Computed values

r²SCAN+rVV10 predicts that a C atom (in C5H5; bonded to H and 2 C, and to Ni of the surface; one of 4 alike) of reacted MgCp2 (split into C5H5Mg (on Ni) and C5H5 (on Ni and Si)) on bare, unpassivated NiSi(010) (space group No. 62, Pnma setting, b shortest) (0.89 nm⁻² coverage) (remark: the thin slab distorts; the surface is metastable, as it has a lower form; other products may be lower) has a length of the C–H bond of 1.08 Å, a minimum C–C bond length of 1.40 Å, a longest C–C bond length of 1.46 Å, a length of the C-Ni bond to the substrate of 2.21 Å and a z − z(top heavy atom of the adsorbate-free surface) of 2.3 Å. HSE06-D3(BJ)//r²SCAN+rVV10 predicts that the reaction N-H* + Ru(tmm)(CO)3 → N-Ru(CO)3(tmm·H)* (Ru(tmm)(CO)3 = tricarbonyl(trimethylenemethane)ruthenium) at a full inhibitor layer of pivalic acid (bound by tBuCOOH + NH2* → C5H9O2* + NH3; 3.4 per nm²), less one molecule per cell, on a-Si3N4 with an areal density of 4.3 per nm² for NH2 and 4.3 per nm² for NH (1.16 nm² supercell) (remark: not checked against measurements; its edge-sharing tetrahedra may be unusually reactive; one patch of a glass that a learned potential made; the slab has a lower form) has an energy change of reaction from isolated reactants to adsorbed products of 1.23 eV. PBEsol ΔSCF on r²SCAN geometries predicts that an oxygen vacancy (V_O) in rhombohedral LaAlO3 (charge +2, atom: Al with 5 O at 1.77 to 1.86 Å, 2.1 Å from the defect) (remark: such values missed their lab check, which had only other elements) has an Al 2p XPS chemical shift relative to the defect-free host of 0.27 eV. DFT (r2SCAN) gives interstitial H next to interstitial H in hexagonal La2O3 (space group P-3m1) (charge +2, at a 4-fold site of O, C1 but nearly Cs symmetry, local vibrational mode: the 4th highest of 6, a bend or wag of H across its bond to O) a fractional contribution to the mode's kinetic energy from the defect's other hydrogen atom of 0.92, a mode kinetic energy fraction on one of the two defect H atoms of 0.07 and an angle between the c axis and the displacement of the other of the two H atoms in the defect of 84 degrees. DFT (r2SCAN) gives wurtzite Al0.75Sc0.25N alloyed with Zn at 8.33% of the metal sites and O at 8.33% of the non-metal sites (cell and ions relaxed to zero stress, one Al32Sc12Zn4N44O4 SQS cell, single ferroelectric domain) (remark: not checked against measurements) an e33 of 2.26 C/m², an e31 of -0.69 C/m², an e15 of -0.27 C/m² and an effective thin-film piezoelectric coefficient e31,f of -1.88 C/m². DFT (r2SCAN) predicts that a nitrogen interstitial (N_i) in low quartz (SiO2) (spin state with total moment 1 μB for defect charge -2 and 0 μB for defect charge -3, metastable form of the defect at charge -2) (remark: one charge is never the lowest (negative U); an unsure charge correction; one vibration describes it poorly; such values missed their lab check) has a Huang–Rhys factor on the q = -2 potential energy surface, starting from the q = -3 structure of 35, an effective mode energy in charge state -2, one-dimensional -2/-3 configuration coordinate of 32 meV, a Huang–Rhys factor on the q = -3 potential energy surface, starting from the q = -2 structure of 89, an effective mode energy in charge state -3, one-dimensional -2/-3 configuration coordinate of 24 meV and a luminescence band width at 0 K for capture of a hole by the defect with charge -3 of 0.50 eV. r²SCAN+rVV10 predicts that Ce on Mo's site in 2H-MoS2 (space group P63/mmc) (remark: this charge state isn't settled) has a Bader charge on Ce for defect charge state q = 0 of 1.65 e. RPBE ΔSCF on r²SCAN+rVV10 geometries predicts that a C atom (in C10H9Ru; bonded to 2 C and Ru, and to Ir of the surface) of the adsorbed product of the step RuCp2 → C10H9Ru* + H* (RuCp2 dissociates at a C-H bond of a ring) on Ir(111), with a quarter layer of O in fcc hollows (2×2) (coverage 0.98 per nm²) (remark: not checked against measurements; the product may have lower forms) has a work-function-corrected C 1s BE shift (adsorbate-free surface Φ added) relative to C bonded to H, 2 C and Ru in gas-phase Ru(C5H5)2 of -0.86 eV. scalar-relativistic PBE0 gives an isolated pair of neutral Mn and Ir atoms (lowest electronic state found, classical scattering by the repulsive part of the potential, by centre-of-mass energy) (remark: not checked against measurements) a transport cross-section σtr at E = 100 eV of 4.00 Å², a transport cross-section σtr at E = 300 eV of 2.66 Å², a transport cross-section σtr at E = 1000 eV of 1.56 Å² and a transport cross-section σtr at E = 3000 eV of 0.864 Å². DFT (r2SCAN) predicts that (311) cleavage of Mg1 O1 (space group No. 225) (separated into stepped faces in a 5.14 Å by 5.93 Å, 107° simulation cell) (remark: not checked against measurements; may depend on the slab's thickness) has an ideal work of separation to form two relaxed surfaces in the most favorable configuration found with r2SCAN of 4.62 J/m^2. r²SCAN+rVV10 predicts that HfF4 on C(100)-(2×1):H with one H per dimer carbon (intact molecule, surface coverage 0.99 nm^-2) has a surface distortion energy of 0.01 eV, a distortion energy of the adsorbate, E_dist,ads of 0.04 eV, an interaction energy of the deformed adsorbate and surface of -0.41 eV, a change in nonlocal dispersion energy on adsorption of -0.24 eV, a zero-point vibrational energy difference upon adsorption of 0.01 eV and a highest harmonic wavenumber of the adsorbate of 678 cm^-1. DFT (r2SCAN) predicts that an O atom (bonded to 1 In and 2 Ga; 2.97 Å from the defect) at an O vacancy holding one H (charge +1; as H on metal; the missing O was bonded to 2 Ga and 1 Zn; nearest metals Ga at 1.7 Å, Zn at 1.8 Å, Ga at 2.8 Å, Zn at 3.4 Å and Ga at 3.7 Å) in low-density amorphous InGaZnO4 (5.24 g/cm³) (remark: not checked against measurements; a learned potential made the glass; the structure isn't a minimum in HSE06; includes a lasting rearrangement of the glass; without the cell's charged background, about 0.2 eV higher per unit of positive charge; with the core hole its sign may differ) has an initial-state O 1s core-level binding energy shift relative to the O average in the defect-free film of 0.66 eV and an initial-state chemical shift of the O 1s XPS binding energy from the same atom's defect-free value of 0.36 eV. optB88-vdW//rev-vdW-DF2 predicts that the reaction MoCp2Cl2* + B* → MoCp2Cl* + BCl* on Mo(110) (remark: the same calculation in rev-vdW-DF2 missed its lab check; the barrier may be far too high, as the path may not begin at the reactant's lowest pose) has an activation energy Ea (reference: reactants adsorbed separately) of 1.58 eV. HSE06 on r²SCAN geometries gives an In atom (bonded to 4 O; to 5 O without the defect; 2.72 Å from the defect) at interstitial H (charge -1; as H on metal; nearest metals In at 1.9 Å, In at 1.9 Å, In at 2.7 Å, In at 2.7 Å and In at 3.4 Å) in amorphous In2O3 (remark: such values missed their lab check, which had only other elements; a learned potential made the glass; usually not the lowest form at this charge; includes a lasting rearrangement of the glass; the sign means little, as η is near 1) a ¹¹⁵In C_Q of 291 MHz. PBEsol + Boltzmann transport predicts that R-3m CaSi2(10-11), Si termination, smooth bare surface (cleaved so that the top layer lies 1.02 Å above the next layer, (Si), 1×1 cell) (remark: the same calculation in r2SCAN missed its lab check on pure metals) has a diffuse scattering fraction 1 - p (0 for specular scattering) of 0.405, a current-direction-averaged slope of film resistivity versus inverse thickness per surface, thick-film limit of 32.38 μΩ cm nm, a thickness-normalized surface resistivity contribution, Δρ·t per surface, thick film, [1-210] current direction of 34.09 μΩ cm nm, a thickness-normalized surface resistivity contribution, Δρ·t per surface, thick film, [10-1-2] current direction of 30.78 μΩ cm nm, a diffuse scattering fraction 1 - p before relaxation (0 for specular scattering) of 0.292 and a surface-scattering contribution to the resistivity–thickness product per surface, thick-film limit, for fully diffuse scattering (p = 0) of 79.94 μΩ cm nm. hybrid DFT (HSE06) predicts that a germanium dangling bond back-bonded to three germanium atoms near the interface of GeO2 with Ge(001) (1.5 Å into the Ge from interface 2, total charge 0, reaction: Ge-H → bare Ge + H in a nearby bond) (remark: one path at one site in one model; may include a change elsewhere in the stack; more than one step, with one saddle converged; not checked against measurements) has an ETS − EIS of 1.77 eV.